AlSb (F-43m) with 6.25% of the Sb atoms replaced by Te (1.1×10²¹ cm⁻³), periodically arranged neutral impurities, cell dimensions from r2SCAN+rVV10 for the undoped crystal, no spin-orbit interaction
functional: r²SCAN
remark: not checked against measurements
energy of the L-point electron valley measured from the conduction-band edge, without doping: 0.229 eV
Δ(E_L − E_c) of the L conduction valley on doping: -0.025 eV
height of the zone-center valley above the bottom of the conduction band in the pure host: 0.626 eV
doping-induced shift of the Γ valley relative to the conduction band edge: -0.099 eV

AlSb (F-43m) with 6.25% of the Al atoms replaced by Ge (1.1×10²¹ cm⁻³), periodically arranged neutral impurities, cell dimensions from r2SCAN+rVV10 for the undoped crystal, no spin-orbit interaction
functional: HSE06 on r²SCAN geometries
remark: not checked against measurements; its carriers are neither clearly free nor bound
energy of the L-point electron valley measured from the conduction-band edge, without doping: 0.191 eV
height of the zone-center valley above the bottom of the conduction band in the pure host: 0.524 eV

selenium-doped SiGe (F-43m) with a dopant concentration of 7.3×10²⁰ atoms/cm³ (3.12% of the germanium replaced), chemically ordered alloy, periodic neutral impurities, r2SCAN lattice of the undoped host, spin-orbit coupling neglected
functional: LAK on r²SCAN geometries
remark: not checked against measurements; its carriers are neither clearly free nor bound
energy of the L-point electron valley measured from the conduction-band edge, without doping: 0.451 eV

silicon-doped GaP (F-43m) with a dopant concentration of 7.7×10²⁰ atoms/cm³ (3.12% of the phosphorus replaced), without spin-orbit coupling, periodic arrangement of neutral dopant atoms, undoped bulk r2SCAN cell dimensions
functional: r²SCAN
remark: not checked against measurements
energy of the L-point electron valley measured from the conduction-band edge, without doping: 0.184 eV
Δ(E_L − E_c) of the L conduction valley on doping: 0.006 eV
height of the zone-center valley above the bottom of the conduction band in the pure host: 0.486 eV
doping-induced shift of the Γ valley relative to the conduction band edge: 0.107 eV

cadmium-doped GaSb (F-43m) with a dopant concentration of 5.5×10²⁰ atoms/cm³ (3.12% of the gallium replaced), periodically arranged neutral impurities, cell dimensions from r2SCAN+rVV10 for the undoped crystal, no spin-orbit interaction
functional: TASK on r²SCAN geometries
remark: not checked against measurements
energy of the L-point electron valley measured from the conduction-band edge, without doping: 0.225 eV
Δ(E_L − E_c) of the L conduction valley on doping: -0.014 eV
energy of the Δ valley (0.81 of the way from Γ to X) above the conduction band minimum in the undoped host: 0.684 eV
dopant-induced change in the offset from the band edge of the conduction valley at 0.81 of the Γ–X line: -0.022 eV

cadmium-doped SiGe (F-43m) with a dopant concentration of 7.3×10²⁰ atoms/cm³ (3.12% of the germanium replaced), chemically ordered alloy, periodic neutral impurities, r2SCAN lattice of the undoped host, spin-orbit coupling neglected
functional: TASK on r²SCAN geometries
remark: not checked against measurements
energy of the L-point electron valley measured from the conduction-band edge, without doping: 0.541 eV
Δ(E_L − E_c) of the L conduction valley on doping: 0.013 eV

GaP (F-43m) with 6.25% of the Ga atoms replaced by Mg (1.5×10²¹ cm⁻³), without spin-orbit coupling, periodic arrangement of neutral dopant atoms, undoped bulk r2SCAN cell dimensions
functional: r²SCAN
remark: not checked against measurements
energy of the L-point electron valley measured from the conduction-band edge, without doping: 0.186 eV
Δ(E_L − E_c) of the L conduction valley on doping: -0.022 eV
height of the zone-center valley above the bottom of the conduction band in the pure host: 0.485 eV
doping-induced shift of the Γ valley relative to the conduction band edge: 0.030 eV

oxygen-doped SiGe (F-43m) with a dopant concentration of 3.7×10²⁰ atoms/cm³ (1.56% of the silicon replaced), ordered alloy host, periodically repeated neutral impurities of 3m point symmetry, r2SCAN lattice of the dopant-free host, spin-orbit coupling not included
functional: r²SCAN
remark: not checked against measurements; another form is close in energy, and other methods may prefer it
energy of the L-point electron valley measured from the conduction-band edge, without doping: 0.421 eV
Δ(E_L − E_c) of the L conduction valley on doping: -0.038 eV

selenium-doped SiGe (F-43m) with a dopant concentration of 7.3×10²⁰ atoms/cm³ (3.12% of the silicon replaced), ordered alloy host, periodically repeated neutral impurities of -43m point symmetry, r2SCAN lattice of the dopant-free host, spin-orbit coupling not included
functional: LAK on r²SCAN geometries
remark: not checked against measurements; its carriers are neither clearly free nor bound
energy of the L-point electron valley measured from the conduction-band edge, without doping: 0.451 eV

SiGe (F-43m) with 6.25% of the Ge atoms replaced by Mn (1.5×10²¹ cm⁻³), chemically ordered alloy, periodic neutral impurities, r2SCAN lattice of the undoped host, spin-orbit coupling neglected
functional: HSE06 on r²SCAN geometries
remark: not checked against measurements; its carriers are neither clearly free nor bound
energy of the L-point electron valley measured from the conduction-band edge, without doping: 0.426 eV

SiGe (F-43m) with Mn on 3.12% of the Ge sites (7.3×10²⁰ cm⁻³), ordered alloy, periodic array of neutral dopants, at the undoped r2SCAN lattice, no spin-orbit coupling
functional: r²SCAN
remark: not checked against measurements; its carriers are neither clearly free nor bound
energy of the L-point electron valley measured from the conduction-band edge, without doping: 0.421 eV
Δ(E_L − E_c) of the L conduction valley on doping: 0.059 eV